Calculated properties

| formula | space group | case | theory | remark | result |
|---|---|---|---|---|---|
| MgO | - | interstitial bromine (Br$_\text{i}$) diffusion, q = +1 | HSE | The lowest form's or the saddle's largest moves, in the smaller cell and then in HSE06, add up to over 0.8 Å, so HSE06's value is less sure | migration barrier in all three dimensions 2.28 eV |
| GaN | - | vacancy-mediated hafnium diffusion on the gallium sublattice, q = -2 | HSE | - | migration barrier in the (0 0 1) plane 2.58 eV; max. E$_{TS}$ over solute jumps 2.06 eV |
| ordered Si$_{0.5}$Ge$_{0.5}$ | - | interstitial hafnium (Hf$_\text{i}$) diffusion, ordered zinc-blende, q = 0, unpaired electrons: 2 | RPA+ on HSE06's orbitals | If the spin changes on the way, to 0 unpaired electrons, the barrier in HSE06 could be as low as 1.75 eV; The program warned of gap_may_close | migration energy for three-dimensional diffusion 1.96 eV |
| Fr2KI3 | P-3m1 | K migration by the vacancy mechanism, charge: 1, path: the easiest | HSE06 on a learned potential's paths | - | diffusion energy barrier 0.66 eV |
| L12 Cu$_{3}$Ag | - | copper vacancy (V$_\text{Cu}$) diffusion, path: the easiest | r²SCAN on a learned potential's paths | - | diffusion energy barrier 0.59 eV |
| ZnS | F-43m | Br migration by the interstitial mechanism, zinc-blende, charge +1 | r²SCAN | - | migration barrier in all three dimensions 0.85 eV |
| Ga2O3 | - | H migration by the interstitial mechanism, β-phase, charge +1 | r²SCAN | this method missed its lab check | activation energy for migration along [0 1 0] 0.34 eV |
| BaCuScS$_{3}$ | Cmcm | copper vacancy (V$_\text{Cu}$) diffusion, ion charge: 1, path: the easiest | HSE06 on a learned potential's paths | - | diffusion energy barrier 1.99 eV |